Task: estimate the r²SCAN result for an extra N atom in amorphous Ta50Si20N30 (mean over cells, most stable site half filled in equilibrium with ideal N2 gas) (remark: not checked against measurements; the glass itself settled at a site, which makes this unsure; a learned potential made the glass).
Answer: log10 of the gas pressure in bar (25 °C) -40.2, log10 of the gas pressure in bar (100 °C) -30.2 and log10 of the gas pressure in bar (400 °C) -12.7

Task: estimate the PBEsol on HSE06 geometries result for Li on Ga's site next to P on N's site in wurtzite GaN in P63mc (charge -1, spin 1/2, about C3v symmetry, nucleus: Ga with 3 N at 1.93 to 1.95 Å and 1 P at 2.24 Å, 2.24 Å from the atom with the most spin, mean of 3 alike) (remark: the isotropic part lacks core polarization).
Answer: isotropic ⁶⁹Ga hyperfine coupling a -8.65 MHz and axial ⁶⁹Ga hyperfine coupling b (A∥ = a + 2b) 4.44 MHz

Q: What does ωB97M-V/SMD//B3LYP-D4 give for HCl-induced Ti–O bond scission in Ti(OSiH$_3$)$_2$(OH)-OSiH$_3$ (a cluster representing titanium silicate) in water (3 further explicit waters, etchant at 1 mol/L, its parts already together, a path on which the metal first binds the new group) (remark: this method missed its lab check; the metal has fewer neighbors than in many solids, so may react far more easily than its film; the metal may hold too few waters; ωB97M-V's barriers on metals are below measured ones; forms with a further bridge, which can be much lower, were left out)?
A: The Gibbs energy barrier at 25 °C (largest rise from the reactants or any minimum reached first, even off the path) is 56.4 kJ/mol and the log10 of the Eyring rate per bond in s⁻¹ (25 °C, 1 mol/L of preassociated etchant) is 2.9.

Task: estimate the BEEF-vdW on rescaled rev-vdW-DF2 geometries result for an atomic N overlayer on Mo(111) (9.7 N atoms/nm²) (remark: the same calculation in rev-vdW-DF2 missed its lab check on pure metals; the layer reconstructs the surface, and other reconstructions may be lower).
Answer: mean adsorption energy per N atom (N taken from gaseous NH3 minus 3/2 H2, negative if exothermic) -0.38 eV

Q: What does rev-vdW-DF2 give for an ordered monolayer of the carboxylic acid C3H6O2 (R-COOH → RCOO* + ½ H2, R = ethyl) on bare Au(111) (4.58 molecules per nm², 1 per cell) (remark: without the herringbone reconstruction)?
A: The mean number of bonds to the surface is 2 per molecule and the mean bond length from the molecule's O to the surface's Au is 2.24 Å.

Q: What does DD-PBE0 on HSE06 geometries give for vanadium (V, which isn't a vacancy) on Ti's site in anatase TiO2 in I41/amd (charge -1, spin 1, about C2v symmetry, nucleus: Ti with 6 O at 1.93 to 2.01 Å, 3.0 Å from the atom with the most spin, mean of 2 alike) (remark: not checked against measurements)?
A: The quadrupole coupling eQVzz/h of ⁴⁷Ti is 1.56 MHz.

Task: estimate the RPBE ΔSCF on r2SCAN+rVV10 geometries result for a surface Cu atom (bonded to 9 Cu, and to Br of the adsorbate; level with the adsorbate-free surface's top heavy atom; one of 9 alike) beside reacted SbBr3 (split into Sb (on Cu) and 3 × Br (on Cu)) on bare Cu(111) (coverage 1.14 per nm²) (remark: its lab check passed, but had no case like this; other products may be lower).
Answer: core-level Cu 2p3/2 binding energy (from the Fermi level, calibrated to one measured line) 932.63 eV and core-level Cu 2p3/2 binding-energy shift (relative to the substrate's own line) -0.18 eV

Task: estimate the optB88-vdW//rev-vdW-DF2 result for the reaction Al(CH3)3F* + WF5* → Al(CH3)2F* + W(CH3)F5* on W(110) (remark: this method puts whole depositions too far uphill; a pose with a barely broken bond is lower; a bond is so stretched that an adsorbate may be little more than its pieces).
Answer: reaction energy (each species adsorbed separately) 0.37 eV

Task: estimate the r2SCAN+rVV10//rev-vdW-DF2 result for C2(ads) → 2 C(ads) on Ni$_2$Al$_3$(10$\bar{1}$1) (Al termination) (remark: not checked against measurements).
Answer: reaction energy (each species adsorbed separately) -1.71 eV

Task: estimate the r2SCAN+rVV10 on r2SCAN geometries result for an Ru atom dissolved interstitially in amorphous La$_2$O$_3$ (Fermi level at mid-gap) (remark: not checked against measurements; a learned potential made the glass).
Answer: most stable charge state 3 e

Task: estimate the HSE06 ΔSCF result for a Si atom (bonded to 1 H at 1.44 Å and 3 O at 1.59 to 1.60 Å; bonded to the added H; 1.9 Å into the amorphous SiO2 from the interface) at an N vacancy with added 2 H (charge 0; spin moment 1 μB; 0.3 Å into the amorphous SiO2 from the interface) in a stack of SiO$_2$/GaN(1$\bar{1}$00) interface (remark: atoms' shifts narrowly missed their lab check; one small model of the interface; the mean of any spin-split line; atoms move off their sites; a lower structure may be missing; the frozen core made Si's shifts 12% too large in test molecules).
Answer: core-level Si 2p binding-energy shift (relative to the mean line inside the amorphous SiO2 without the defect) -0.87 eV

Q: What does rev-vdW-DF2 give for gaseous Ag2(C10H19N2)2 (C10H19N2 has SMILES CC(C)(C)N=C1CCC(C)(C)[N-]1) (from the crystal with space group P21/c, 2 formula units per primitive cell)?
A: The lowest harmonic wavenumber is 10 cm-1.

Task: estimate the rev-vdW-DF2 result for the band of the torsion of OH bonded to Si (mixed with the Hf-C stretch of CH3 bonded to Hf; one mode per cell) at the reacting site after the step O-H* + Hf(MeCp)2Me(OMe) → O-Hf(MeCp)2Me* + MeOH on hydroxylated α-cristobalite SiO$_2$(101) (single silanols, 4.9 OH/nm²) (1.6 nm² cell) (remark: such values missed their lab check in r2SCAN+rVV10; the product may have lower forms).
Answer: harmonic wavenumber 474 cm-1

Q: What does r2SCAN+rVV10 give for the etch step H(g) → H (on the site's neighbour Si), with none of the surface's bonds parted (the first reaction of H• near the Si-Si back bond of (*Si)2SiCl2; once the site has reacted with 1 Cl2) on Si0.5Ge0.5(100)-(2×1), with one Cl on each dimer atom (near the site: one Si that starts bonded to Si at 2.33, Si at 2.35, Si at 2.35 and Ge at 2.41 Å, 1.22 nm² cell) (remark: includes the strain of a crowded layer; one random arrangement of the alloy)?
A: The length of the new Si-H bond in the product is 1.55 Å.

Q: What does r2SCAN ΔSCF on r2SCAN+rVV10 geometries give for a surface In atom (bonded to 3 As, and to O of the adsorbate; 0.2 Å below the adsorbate-free surface's top heavy atom) beside the adsorbed product of the step H2O → OH* + H* (H2O dissociates at a bond to H) on bare InAs(110) surface (coverage 0.64 per nm²) (remark: its lab check passed, but had no case like this; its calibration, in a metal, may not carry over; the product may have lower forms)?
A: The core-level In 3d5/2 binding energy (from the vacuum level of the adsorbate-free surface, calibrated to one measured line) is 448.75 eV.

Q: What does HSE06-D3(BJ)//r2SCAN+rVV10 give for the reaction GeH3SiH3(g) → GeH3* + SiH3* (dissociative adsorption) at two bonded surface atoms (bare Ge and bare Ge) on H/Ge(110) surface, H-covered everywhere but the reaction site (1.36 nm² cell) (remark: not checked against measurements)?
A: The adsorption energy before reaction (negative if bound) is -0.61 eV and the reaction energy (from the separated reactants to the product, at the best site found) is -2.23 eV.